{"formula": "Ir3Lu2Li7", "sg": "P4/mmm", "xc": "r²SCAN", "mean ε2 of the transitions between bands from 800 to 2500 nm": 30.6, "mean absorption of a small sphere in water from 700 to 1350 nm [μm² per μm³]": 5.2, "mean absorption of a small sphere in water from 400 to 700 nm [μm² per μm³]": 36.5}
{"formula": "tetragonal silicon(IV) sulfide", "sg": "I-42d", "xc": "r2SCAN+D4", "density [g/cm³]": 2.34, "energy above competing phases [meV/atom]": 8, "expt.": "SiS2 (orthorhombic, Ibam): density 2.02 g/cm³"}
{"formula": "Na3Sm2B3O9", "sg": "Ima2", "xc": "GGA-PBEsol", "volume [Å³/atom]": 12}
{"formula": "double perovskite InNaRb2F6", "xc": "r2SCAN+rVV10", "net magnetic moment [μB/atom]": 0.0}